Formula, Symmetry, System, Method, Remark, Result
4H-SiC, No. 186, "N_i–S_C pair, 4H polytype, charge +1, C1 symmetry, local vibrational mode: the highest of 2 found about its light atoms, an asymmetric C-N-Si stretch", HSE06 at r2SCAN's lattice, -, ν_harm 1340 1/cm
bare NiAl(110), -, "ordered monolayer of the thiol C6H6S (R-SH → RS* + ½ H2, R = phenyl), 4.33 molecules per nm², 2 per cell", rev-vdW-DF2, this kind of calculation missed its lab check, "monolayer height, measured from the uncoated surface's highest atom to the molecules' highest atom with H omitted 5.7 Å"
hexagonal La2O3, No. 164, "Ge_La–Ge_La pair, charge -1, spin 1/2, about C1 symmetry, nucleus: O with 1 Ge at 1.82 Å and 3 La at 2.51 to 2.74 Å, 1.82 Å from the atom with the most spin", PBEsol on HSE06 geometries, this charge is never the stable one, ¹⁷O A_iso -48.3 MHz; A_dip(¹⁷O) (A∥ = A_iso + 2A_dip) -16.9 MHz; ¹⁷O C_Q -4.97 MHz; ∫(ρ↑ − ρ↓) dV over the atom's Voronoi cell 0.109 electrons
4-atom Fe cluster on bare β-Si3N4(0001), -, most stable isomer lying flat on the surface, r2SCAN+rVV10, "the surface is metastable, as it has a lower form", "minimum Fe–Fe distance within the cluster 2.40 Å; shortest bond length to surface N 1.90 Å; net atomic charge summed over the cluster, Bader method 2.36 e; Hirshfeld-partitioned net spin moment on the supported cluster 7.3 Bohr magnetons; energy to detach the cluster from the support with its shape held frozen (positive if bound) 13.71 eV"
gaseous Hf(MeCp)(NMe2)2, -, name: bis(dimethylamido)(methylcyclopentadienyl)hafnium, binary-encounter-Bethe (BEB) theory on G0W0 levels//ωB97X-D3(BJ), not checked against measurements, "rate coefficient for ionization by electron impact (Maxwell–Boltzmann distribution, k_BT_e = 2 eV) 3.4e-15 m³/s; rate coefficient for ionization by electron impact (Maxwell–Boltzmann distribution, k_BT_e = 3 eV) 1.6e-14 m³/s; rate coefficient for ionization by electron impact (Maxwell–Boltzmann distribution, k_BT_e = 5 eV) 7.3e-14 m³/s; rate coefficient for ionization by electron impact (Maxwell–Boltzmann distribution, k_BT_e = 10 eV) 3.1e-13 m³/s"
amorphous 1:3:6 indium-gallium-zinc oxide, -, "O atom (bonded to 3 Zn; 3.79 Å from the defect) at interstitial H (charge +1; as a hydroxyl; nearest metals Zn at 2.2 Å, Zn at 2.4 Å, Ga at 2.4 Å, In at 2.7 Å and Zn at 2.8 Å)", r²SCAN, "not checked against measurements; a learned potential made the glass; without the cell's charged background, about 0.2 eV higher per unit of positive charge; with the core hole its sign may differ", initial-state O 1s binding energy relative to the average for oxygen in the defect-free film -0.52 eV; initial-state O 1s core-level binding energy shift relative to the same atom in the defect-free structure 0.32 eV
Ni3Si, Pm-3m, "interstitial Br, Br takes a site of Si and pushes that atom out, under 1 bar each of HBr and H2, if no compound forms", r²SCAN, "not checked against measurements; the small cell strains the interstitial, raising its energy", log10 of the bromine solubility (atoms per host atom) at 100 °C -116.6; log10 of the bromine solubility (atoms per host atom) at 400 °C -66.5; log10 of the bromine solubility (atoms per host atom) at 800 °C -43.1
"ZrN(100) surface carrying 19.1 adsorbed chlorine atoms per nm², with no adsorbates beforehand", -, simulation cell with a 0.84 nm² cross-section parallel to the surface, rev-vdW-DF2//r2SCAN+rVV10, "a rebuilt layer, which a real surface needn't reach; its electronic state is in doubt; the slab may be too thin", φ 4.63 eV; shift in work function (ΔΦ) caused by the surface modification 1.91 eV
a single P adatom on Pt(111), -, -, GGA-PBEsol, not checked against measurements, adatom binding energy relative to the free atom (negative = bound) -6.107 eV
rutile SnO2, -, "P_O, q = +3, off-site relaxation to a geometry resembling P_i + neighboring vacancy", GGA-PBEsol, -, P–O distance for the 2 nearest O atoms among the neighbors of P and of its initial site 1.65 Å; P–O stretching force constant for the 2 nearest O atoms among the neighbors of P and of its initial site 17.9 eV/Å²; d(P–Sn) for the nearest Sn atom among the neighbours of P and of its original site 2.41 Å; P–Sn bond-stretching force constant (closest Sn atom among the neighbours of P and of its original site) 13.9 eV/Å²; interatomic distance from P to each of its 2nd to 3rd nearest Sn among the neighbours of P and of its original site 3.10 Å; P–Sn stretching force constant for the 2nd to 3rd nearest Sn atoms among the neighbors of P and of its initial site 1.6 eV/Å²
decomposition of surface-bound HCHO to surface-bound HCO and H on Mo(110) with 10.7 coadsorbed F atoms per nm², -, 1.12 nm² of surface per periodic cell, RPBE//rev-vdW-DF2, "the layer has a lower arrangement that the search missed; the layer rearranges into a higher form than its reference, and a lower one may exist", "change in apparent activation energy relative to the clean surface, both measured from the gas phase 0.36 eV"
Si(100)-(2×1) slab with one NH2 at the same end of every dimer in a row and one H at the opposite end, -, "O atom (in CH2O2; bonded to C, and to Si of the surface) of reacted HCOOH (inserted into a surface Si-Si bond), areal coverage of 0.85 per square nanometer", PBEsol ΔSCF on r2SCAN+rVV10 geometries, other products may be lower, "O 1s core ionization energy (relative to the vacuum level of the surface with no adsorbate, calibrated using one experimental peak) 535.98 eV"
a free-standing (100) film of 6 cation layers cut from non-polar orthorhombic (Pbcn) Hf0.5Zr0.5O2, -, "indexed on a 4.9 × 5.7 × 5.2 Å cell, Hf and Zr in alternate planes, bare", r2SCAN+rVV10, not checked against measurements; it may have no barrier to the lower form; only metastable, surface energy (mean of both faces) 2.26 J/m²; relative energy with the bulk monoclinic (P21/c) phase set to zero 828.5 meV per cation; relative energy (vs. this slab's lowest-energy structure found) 60 meV per cation; unsigned vacuum potential jump ΔV_vac between opposite faces 0.00 eV
elementary step HCOOH(ad) → CHOH(ad) + O(ad) on acac-modified Rh(211) (ligand density 1.7 nm⁻²), -, "1.78 nm² cell, acac: acetylacetonate", RPBE//rev-vdW-DF2, not checked against measurements, reaction energy with each species adsorbed separately -0.14 eV
H2 adsorbed on Al/Ir-terminated IrAl(110) precovered with 3.9 Al per nm², -, 1.02 nm² cell, optB88-vdW//rev-vdW-DF2, the same calculation in rev-vdW-DF2 missed its lab check on clean surfaces; it may split as it lands, ΔE_ads relative to the clean surface (positive = weaker adsorption) -0.02 eV
"heavily magnesium-doped germanium (Fd-3m, 3.12% of sites substituted, 1.4×10²¹ cm⁻³)", -, "periodically doped with neutral impurities, r2SCAN cell parameters from before doping, excluding SOC, CB edge read at the L point", HSE06 on r2SCAN geometries, not checked against measurements, Fermi level position below the VBM in a rigid-band model of the undoped host with the same number of holes 0.726 eV; N(E_F) of the undoped host with rigid bands at the same hole concentration 6.8e+21 per eV per cm³
adsorbate-free buckled-dimer Ge(100)-p(2×2) surface, -, "one impact of a neutral 15 eV Ar atom, normal incidence, impact parameter 1.00 Å to Ge (1.6 Å below the top) and 1.57 Å to another Ge (3.0 Å below the top), slab at 0 K, depths below the host's highest atom, negative above it", r2SCAN molecular dynamics, "one trajectory, not a mean", PE gain (t = 44 fs) 6.80 eV; PE gain (t = 56.1 fs) 4.17 eV; PE gain (t = 79.5 fs) 5.55 eV; PE gain (t = 135.7 fs) 8.00 eV; PE gain (t = 180.7 fs) 8.72 eV; PE gain (t = 210.6 fs) 8.32 eV
reaction TiCpCl3* → Ti(cyclo[CCHCHCHCH])Cl3* + H* on Al-terminated Al3Ti(110) precovered with 8.6 Cl per nm², -, 1.4 nm² of surface per periodic cell, harmonic transition-state theory on r2SCAN+rVV10//rev-vdW-DF2, "the same calculation in rev-vdW-DF2 missed its lab check on clean surfaces' barriers; the surface itself rearranges; an adsorbed state may be short-lived; the layer rearranges into a higher form than its reference, and a lower one may exist; may include a further rebuilding of the surface; the layer is metastable; may be too fast, as any rise to the separated fragments isn't counted", decadic logarithm of the forward rate coefficient in s⁻¹ at 200 °C -8.4; decadic logarithm of the forward rate coefficient in s⁻¹ at 300 °C -4.8; decadic logarithm of the forward rate coefficient in s⁻¹ at 400 °C -2.3
BaF2(111) surface, -, "reaction Ba* + NH3(g) → Ba(NH3)* at a top Ba atom (originally bonded to 7 F), simulation cell with a 1.48 nm² cross-section parallel to the surface", ωB97M-V//r2SCAN+rVV10, not checked against measurements, ligand-uptake reaction energy -0.46 eV
Ag(SO4)2(H2O)³⁻ (aq), -, "T-shaped, singlet, ligand bound by 2 sulfuryl O; ligand, in any protonation state: sulfate", B3LYP-D4/C-PCM with 12 explicit outer waters, -, mean Ag–O distance to the ligand's sulphuryl O 2.354 Å; average silver–water bond length 2.273 Å; no. of H-bonds donated to outer H₂O 1; number of H-bonds accepted from outer-shell waters 12
reaction Ru(acac)2(CO)2* → Ru(acac)(CO)2* + acac* on Al-terminated RuAl(100) precovered with 2.5 CH3 per nm², -, "1.61 nm² cell, acac: acetylacetonate", RPBE//rev-vdW-DF2, any barrier to entering the layer is left out, transition-state energy relative to the gas-phase reactant -0.78 eV
polar orthorhombic HfO2 (space group 29) with cation-site Er at 6.25% and compensating O vacancies on 1.56% of the O sublattice, -, "(001) film, ε_xx = ε_yy = +2%, single SQS cell (Hf30Er2O63)", HSE06 on r2SCAN+rVV10 geometries, not checked against measurements; 4f levels left out, calculated VBM–CBM gap (counting any defect levels) 4.94 eV
OH-functionalized amorphous SiO2 (4.1 groups/nm²), -, "reaction O-H* + O-BH2* → (O)2BH* + H2 (later ligand exchange; following O-H* + BH3 → O-BH2* + H2; the grafted B is bonded to one O and one OH of the surface), calculated in a cell of 1.45 square nanometers", transition-state theory on HSE06-D3(BJ)//r2SCAN+rVV10 with a ωB97M-V cluster correction, r2SCAN+rVV10 missed its lab check on barriers; one patch of a glass that a learned potential made, log_10 of the elementary rate constant k in s⁻¹ for passage over the barrier at T = 100 °C -1.3; log_10 of the elementary rate constant k in s⁻¹ for passage over the barrier at T = 200 °C 1.7; log_10 of the elementary rate constant k in s⁻¹ for passage over the barrier at T = 300 °C 3.6; log_10 of the elementary rate constant k in s⁻¹ for passage over the barrier at T = 400 °C 5.0
"a 2-atom Sn cluster on Ru(0001), with a full layer of H in fcc hollows", -, unreacted with the surface, RPBE, "the same calculation in r2SCAN+rVV10 missed its lab check; the heaped form may be barely stable, or a saddle", energy difference between heaped or upright and flat-lying structures (former minus latter) 2.01 eV
O dangling bond (backed by one Si) with added H near the interface of amorphous SiO2 on monolayer MoS2, -, "2.4 Å deep in a-SiO2, measured from interface 2", HSE06+D3(BJ), one site in one model; a lower structure may be missing; this method missed its lab check, binding energy (positive if bound) relative to interstitial H 5.1 Å into the amorphous SiO2 (Fermi level at the VBM of monolayer MoS2) 3.00 eV; binding energy (positive if bound) relative to interstitial H 5.1 Å into the amorphous SiO2 (Fermi level at mid-gap of monolayer MoS2) 3.58 eV; binding energy (positive if bound) relative to interstitial H 5.1 Å into the amorphous SiO2 (Fermi level at the CBM of monolayer MoS2) 3.13 eV
a shorted capacitor of polar (Pca21) Hf0.5Zr0.5O2 (001) between Mo(110) electrodes, -, "8 cation planes thick, ordered alloy, bcc Mo strained to fit the film, abrupt single-domain model, polarization counted from cubic fluorite, with Pt in place of the metal of the electrode's first plane at its top interface, at the bottom electrode", PBEsol on r2SCAN+rVV10 geometries, the same calculation in r2SCAN+rVV10 missed its lab check; an electrode reconstructed; includes any change in the interface's bonding, change in electron Schottky barrier height on polarization reversal (P away from minus toward the electrode) 0.32 eV
amorphous In-Zn-O with In:Zn = 2:1, -, "Zn atom (bonded to 4 O; 3.16 Å from the defect) at interstitial H (charge +1; as a hydroxyl; nearest metals Zn at 2.4 Å, Zn at 2.5 Å, Zn at 2.5 Å, In at 2.8 Å and Zn at 2.9 Å)", HSE06 on r2SCAN geometries, such values missed their lab check; a learned potential made the glass, electric quadrupole interaction constant C_Q(⁶⁷Zn) 26.0 MHz
H interstitial near the Ge(001) interface with GeO2, -, "z = 0.3 Å into a-GeO2 (z = 0 at interface 1), nearest bonded atoms 1 O at q = +1 and 1 Ge at q = -1", r²SCAN, "one site in one model; includes a wider rearrangement of the stack; the H stays a proton, with its electrons on the stack's own atoms; not converged with the cell's size; the same calculation in HSE06 missed its lab check", "effective correlation energy U (negative for negative-U behavior), charge state 0 -0.98 eV"
uncoated wurtzite-phase ZnO (10-10), -, "ordered monolayer of the carboxylic acid C3H6O2 (R-COOH → RCOO* + H*, R = ethyl, H* on a surface anion), 4.47 × 10¹⁴ molecules/cm², 3 per cell", rev-vdW-DF2, this kind of calculation missed its lab check, "monolayer height, measured from the uncoated surface's highest atom to the molecules' highest atom with H omitted 4.5 Å"
F_i near the a-HfO2/a-In3GaZn2O8 interface, -, "z = 0.6 Å into a-HfO2 (z = 0 at interface 2), nearest bonded atoms 1 Hf at q = +1 and 2 Hf at q = -1", HSE, one site in one model, "total spin magnetisation in charge state +1 0.00 Bohr magnetons; distance from the F atom to its nearest bonded neighbor, Hf, in the +1 charge state 1.991 Å; IAO charge of the F atom, charge state +1 -0.54 e"
amorphous 2:1:3 indium-gallium-zinc oxide, -, "In atom (bonded to 5 O at 2.07 to 2.25 Å), sample 5, generated by quenching, no defect introduced", HSE06 on r2SCAN geometries, "such values missed their lab check, which had only other elements; a learned potential made the glass", nuclear quadrupole interaction constant C_Q(¹¹⁵In) 244 MHz
"GaAs(110) surface carrying 8.9 adsorbed bromine atoms per nm², with no adsorbates beforehand", -, simulation cell with a 1.35 nm² cross-section parallel to the surface, r2SCAN+rVV10, "a rebuilt layer, which a real surface needn't reach", "average Bader atomic charge before the modification, for lifted surface Ga bonded to 2 of the added Br 0.68 e; mean Bader charge on the modified surface, lifted Ga bonded to 2 added Br 1.07 e"